r²SCAN run on MnSn2 (manganese distannide) [#140], Ir_Sn, 1 out of 16 finished: a-axis length = 6.685 Å, unit-cell edge length c = 5.606 Å, mean dopant–neighbour distance over the 15 closest atoms = 3.200 Å, atomic volume change ΔΩ/Ω0 = -2.571 %
LDA run on Co2In4La3 [#143], neutral V_La, pure-element reservoirs, 27-atom supercell (remark: doubtful: it includes the strain energy of another functional's geometry) finished: ΔEf = 3.00 eV
r²SCAN run on CrZnZr2 [#123], (110)-oriented surface, slab thickness = 6.9 Å finished: avg. NN distance rNN = 2.805 Å, slab thickness between the outermost nuclei = 4.801 Å, separation of the closest pair of atoms = 2.733 Å
r²SCAN+rVV10 run on NbAs2 [C2/m], Ni substituting for As (8-fold site), 1 in 24 finished: substitutional energy = 2.51 eV
HSE run on ScPt7 [Fm-3m], neutral Sc-on-Pt antisite (next to 12 Pt), 32-atom cell, Sc-rich (remark: doubtful: it includes the strain energy of another functional's geometry) finished: ΔEf = -5.21 eV
PET-OMAD-S+D3(BJ) (machine-learned potential) run on AlAsB2P2 [#119] finished: lowest optical phonon frequency at Γ (imaginary shown as negative) = 138.6 1/cm
HISS+SOC run on AsBa2MgSb [#36], (100)-oriented surface, slab thickness = 7.1 Å finished: ionization energy = 3.85 eV
MVS run on Ni4PdW [#216], neutral V_W, 24-atom supercell finished: DOS within ~0.4 eV of EF = 1.048 states/eV per atom
HISS run on Ge4PdPt2 [#166], (10-11)-oriented surface, slab thickness = 10.2 Å finished: DOS within ~0.2 eV of EF = 0.319 states/eV per atom
rSCAN run on AgAlTe2 (silver aluminum ditelluride) [#122] (remark: doubtful: it includes the strain energy of another functional's geometry) finished: formation enthalpy = -0.44 eV per atom
r²SCAN run on AgHfInPd [#216], (110)-oriented surface, slab thickness = 7.0 Å finished: avg. NN distance rNN = 2.770 Å, slab thickness between the outermost nuclei = 5.344 Å, separation of the closest pair of atoms = 2.677 Å
GGA-PBEsol run on Co5FeZn2 [#139], (100)-oriented surface, slab thickness = 3.9 Å finished: avg. NN distance rNN = 2.384 Å, slab thickness between the outermost nuclei = 2.481 Å, separation of the closest pair of atoms = 2.320 Å
r²SCAN run on ordered Cd0.125Zn0.875S0.75Te0.25 [#8], neutral Cd_i, 32-atom supercell finished: maximum host-atom displacement = 0.373 Å
r²SCAN run on Ca2Rh3AlSi4 [P-4m2], neutral Rh-on-Ca antisite, 30-atom cell, from the pure elements finished: ΔEf = 1.84 eV
HSE12 run on NaCl-type stannous selenide, Co_Sn, 3.7% Co substitution (remark: doubtful) finished: theoretical largest spacing between adjacent energy levels near the Fermi level = 0.827 eV, theoretical E_LUMO − E_HOMO = 0.827 eV, net spin magnetic moment per cell = 3 μ_B [experiment: undoped SnSe (orthorhombic distorted rock salt): band gap = 0.9 eV (300 K, indirect)]
HSE run on Hf4Ru5Y [#123] (remark: doubtful: it includes the strain energy of another functional's geometry) finished: formation enthalpy = -0.92 eV per atom